According to r²SCAN, a neutral vacancy on the Te sublattice in palladium telluride Pd3Te2 [Cmcm, orthorhombic] (4a position, fractional coordinates 0, 0, 0, tellurium-rich environment) has a defect formation energy without geometry optimisation of 1.79 eV and a change in net magnetisation of 0.0 Bohr magnetons.